According to harmonic transition-state theory on RPBE//rev-vdW-DF2, the reaction Zr(N(CH3)2)3(Cp)* → Zr(N(CH3)2)2(Cp)* + N(CH3)2* on Al-terminated D023-ZrAl3(110) has a log10 kb (s⁻¹ per site, unit coverages) at 300 °C of -8.7 and a log₁₀ of the surface reaction probability per collision from the gas phase at 300 °C of -19.0.

At the harmonic transition-state theory on rev-vdW-DF2 level, the reaction SiH2I2* → SiHI2* + H* on Ni-terminated δ-Ni2Si(100) (axes b < a < c) precovered with 2.9 CH2CHCH2 per nm² (in-plane cell area 1.05 nm²) (remark: this method missed its lab check on clean surfaces' barriers; the layer rearranges into a higher form than its reference, and a lower one may exist) shows a log10 kb (s⁻¹ per site, unit coverages) at 300 °C of 9.2 and a log10(reaction probability per collision from the gas) at 300 °C, site blocking by the layer ignored of 0.0.

According to harmonic transition-state theory on RPBE//rev-vdW-DF2, the reaction Al(Me-amd)(CH3)2* → Al(Me-amd)(CH3)* + CH3* on Al/Cu-terminated θ-CuAl2(101) (Me-amd: N,N'-dimethylacetamidinate) has a log10 kb (s⁻¹ per site, unit coverages) at 300 °C of 6.6 and a log₁₀ of the surface reaction probability per collision from the gas phase at 300 °C of -11.1.

At the harmonic transition-state theory on RPBE//rev-vdW-DF2 level, the reaction Ru(PhEt)(chd)* → Ru(cyclo[CH2CHCHCHCHCH])(PhEt)* + H* on Ru(10-15) (PhEt: ethylbenzene, chd: 1,3-cyclohexadiene) (remark: an adsorbate's ring lies on the surface, and has nearly left its metal) shows a log10 kb (s⁻¹ per site, unit coverages) at 300 °C of 9.1.

According to harmonic transition-state theory on RPBE//rev-vdW-DF2, AlH2(acac)* → AlH(acac)* + H* on the Co(0001) surface (acac: acetylacetonate) has a log10 kb (s⁻¹ per site, unit coverages) at 300 °C of -4.0 and a log₁₀ of the surface reaction probability per collision from the gas phase at 300 °C of -7.9.

According to harmonic transition-state theory on rev-vdW-DF2, the decomposition of surface-bound O2 to 2 surface-bound oxygen atoms on Rh(111) already carrying 9.9 O per nm² (in-plane cell area 1.01 nm²) (remark: this method missed its lab check on clean surfaces' barriers; the layer rearranges into a higher form than its reference, and a lower one may exist; the search may have missed a lower arrangement of the layer) has a log10 kb (s⁻¹ per site, unit coverages) at 300 °C of -5.9.

According to harmonic transition-state theory on r2SCAN+rVV10//rev-vdW-DF2, the reaction Ir(MeCp)(cod)* + O* → Ir(cyclo[CH2CH2CHCHCH2CHCHCH])(MeCp)* + OH* on Ir(100) (cod: 1,5-cyclooctadiene) (remark: the same calculation in rev-vdW-DF2 missed its lab check on barriers; an adsorbate's ring lies on the surface, and has nearly left its metal; close to its periodic image, so may depend on the cell's size) has a log10 kb (s⁻¹ per site, unit coverages) at 300 °C of -28.7.

At the harmonic transition-state theory on r2SCAN+rVV10//rev-vdW-DF2 level, the reaction Ni(EtCp)2* → Ni(cyclo[C(CHCH3)CHCHCHCH])(EtCp)* + H* on Ni/Si-terminated NiSi(010) (axes b < a < c) (remark: the same calculation in rev-vdW-DF2 missed its lab check on barriers; an adsorbate's ring lies on the surface, and has nearly left its metal) shows a log10 kb (s⁻¹ per site, unit coverages) at 300 °C of -8.6.